DFT results

crystal	case	theory	remark	result
amorphous In-Ga-Zn oxide (In:Ga:Zn = 1:3:2)	O atom (bonded to 2 Ga and 1 Zn; 3.86 Å from the defect) at an O vacancy with one H 2.5 Å away (charge -1; as H on metal; the missing O was bonded to 2 In, 1 Ga and 1 Zn; the metals nearest to the vacant site are In at 1.8 Å, In at 1.9 Å, Ga at 2.3 Å, Zn at 2.5 Å and Zn at 3.7 Å)	HSE06 on r²SCAN geometries	such values missed their lab check; a learned potential made the glass; metals trap two of the electrons, and in HSE06 such forms are almost never as stable as charge +1	¹⁷O C_Q -2.90 MHz
P-doped Σ3 (112)[1-10] symmetric tilt grain boundary in bcc W	one solute atom per 0.74 nm²	RPBE	only its sign in r2SCAN was checked against measurements	Rice-Wang ΔW_sep per solute, no solute migration to a better surface site after cleavage (< 0 embrittling) -2.65 eV
interstitial H in amorphous In-Ti oxide (In:Ti = 5:1)	155-atom sample no. 4	r²SCAN + transition-state theory	a learned potential made the glass; the activation energy is too high, to judge by measurements on In-Ga-Zn oxides	activation energy E_a for diffusion of the defect with charge +1 between 100 and 400 °C 0.98 eV; log D_0 (base 10, D_0 in cm²/s) from the Arrhenius relation D = D_0 exp(-E_a/kT), q = +1, 100 to 400 °C -1.9
COOH(ads) on Ir(111) precovered with cyclopentadienyl (Cp) groups at 1.9 per nm²	1.61 nm² cell	rev-vdW-DF2	this method missed its lab check on clean surfaces; the layer has a lower arrangement that the search missed	ΔE_form with H2O, CH4 and H2 gases as the energy reference 1.03 eV
Br2(a) → 2 Br(a) on WSi2(112) (tetragonal, Si termination)	-	r²SCAN+rVV10//rev-vdW-DF2	the same calculation in rev-vdW-DF2 missed its lab check; no saddle, as the path falls straight to the products; a reactant or product has no intact minimum	apparent barrier along the proposed path, referenced to the gas-phase reactant -1.43 eV
amorphous phase of In-Ga-Zn-O with 1:4:1 cation stoichiometry	O atom (bonded to 1 In and 3 Ga; 3.14 Å from the defect) at an O vacancy (charge +2; the missing O was bonded to 1 In and 2 Ga; nearest metals Ga at 2.6 Å, In at 2.6 Å, Ga at 2.8 Å, Ga at 3.0 Å and Ga at 3.2 Å)	r2SCAN	such values missed their lab check; a learned potential made the glass; the sign means little, as η is near 1	¹⁷O C_Q -2.87 MHz; η_Q 0.93
hydroxylated cubic bixbyite In2O3(111) at a bridging OH coverage of 3.4 per nm²	band of the In-O stretch of OH bonded to Hf and In (mixed with the symmetric In-O stretch of OH bonded to three In; one mode per cell) at the reacting site after the step O-H* + HfCl4 → O-HfCl3* + HCl, 1.8 nm² cell	r²SCAN+rVV10	the product may have lower forms; less sure, as it couples to atoms that were held	proportion of the band due to the named motion 40 %
bare monoclinic-phase HfO2 (001) substrate	C atom (bonded to O and Mo, and to O of the surface) of intact adsorbed Mo(CO)6, coverage 0.95 per nm²	HSE06 ΔSCF on r²SCAN+rVV10 geometries	its lab check passed, but had no case like this; the surface is metastable, as it has a lower form; a bond of the surface opens	C 1s BE (vs. E_vac of the adsorbate-free surface, one-point calibration to experiment) 292.89 eV